First-principles data

Task: estimate the r²SCAN+rVV10 result for TiO2 (anatase, 8 f.u. cell, 2 Sn in place of Ti) (quasi-random site occupation (one cell), zero-stress geometry) (remark: this method missed its lab check; these methods wrongly put other TiO2 phases below rutile).
Answer: relative phase energy E − E(rutile) 53.0 meV per formula unit

Task: estimate the PBEsol on HSE06 geometries result for the point defect Cu_Al in corundum (aluminium oxide) (charge -1, spin 1/2, about C1 symmetry, nucleus: Al with 6 O at 1.84 to 2.00 Å, 2.77 Å from the atom with the most spin).
Answer: e²qQ/h of ²⁷Al 1.69 MHz and net unpaired spin inside the atomic Voronoi polyhedron -0.001 electrons